Calculated properties

- hafnium zirconium nitride (Hf<sub>3</sub>ZrN<sub>2</sub>) [Amm2]: PBEsol (remark: without LO-TO splitting) top zone-centre optical mode 570 cm^-1
- Sn<sub>5</sub>C<sub>2</sub>Ge<sub>3</sub> [Cm]: PET-OMat-S (machine-learned potential) (remark: without LO-TO splitting) top zone-centre optical mode 531 cm^-1
- lanthanum aluminum indium carbide (La<sub>6</sub>AlInC<sub>2</sub>) [Fm-3m]: LDA (VWN) calculated bandgap 0.0 eV
- lithium niobium oxide (Li<sub>3</sub>NbO<sub>4</sub>) [C2/m]: LDA enthalpy of formation -2.7 eV/atom
- In3Al2PSb4 [R3m], +2% biaxial strain in the (0001) plane: PET-OMat-S (machine-learned potential) atomic volume 33 Å^3/atom
- KLiSO4 [F-43m]: PBEsol (remark: doubtful) orientationally averaged effective hole mass (harmonic average) 2.546 m_0
- intermetallic Ta<sub>3</sub>WCo<sub>2</sub> [Fmm2], -0.75% isotropic strain within the (001) plane: HSE06 N(E) within ~0.2 eV of E<sub>F</sub> 0.619 states/eV per atom, strain energy 1.669 meV per atom, mean biaxial stress (tension positive) -2.402 GPa
- intermetallic Ca<sub>2</sub>RhNiZn [Imm2], at p = 3 GPa: PBEsol lowest zone-center optical phonon frequency (negative if imaginary) 113.9 cm^-1